α-cristobalite SiO2(101) surface with 4.9 single silanol groups/nm², reaction O-B(NMe2)2* + H2O → O-B(NMe2)(OH)* + HNMe2 (co-reactant's ligand exchange; following O-H* + B(NMe2)3 → O-B(NMe2)2* + HNMe2; the grafted B is bonded to one O of the surface), periodic cell with a 1.63 nm² cross section by r2SCAN+rVV10 → ZPE contribution to Ea (from the adsorbed state) -0.03 eV, ΔE_ZPE of the TS, referenced to infinitely separated reactants 0.08 eV, zero-point correction to the adsorption energy of the unreacted molecule 0.10 eV, ΔZPE (separated reactants → separated products) 0.06 eV
zincblende indium monophosphide, pair made of a Be-for-In substitution and a Si-for-In substitution, charge 0, Cs symmetry, local vibrational mode: the 3rd highest of 12 found about its light atoms by RPBE at r2SCAN's lattice (remark: further local modes may be missing; the cell may be too small) → harmonic frequency calculated in the 64-atom host supercell with one k-point 413 cm-1
Ga-Zn-O in the amorphous phase (Ga:Zn at. ratio 5:1), O atom (bonded to 2 Ga and 1 Zn; 1.92 Å from the defect) at interstitial H (charge +1; as a hydroxyl; nearest metals Ga at 2.4 Å, Ga at 2.4 Å, Ga at 2.8 Å, Zn at 2.9 Å and Ga at 3.0 Å) by LAK on r2SCAN geometries (remark: such values missed their lab check; a learned potential made the glass) → ¹⁷O NMR quadrupolar coupling parameter C_Q 4.54 MHz
aqueous cleavage of the Si-O bond of Si(CH2CH2CF3)(OH)2-OSiH3 (a cluster model of a low-k film or a silane's monolayer) by H3PO4, 3 additional explicit water molecules, 1 M etchant, associative pathway, not the lowest path found by PBE0-D3(BJ)/SMD//B3LYP-D4 (remark: this method missed its lab check) → ΔG‡(25 °C, largest rise from reactants or any earlier minimum) 78.1 kJ mol⁻¹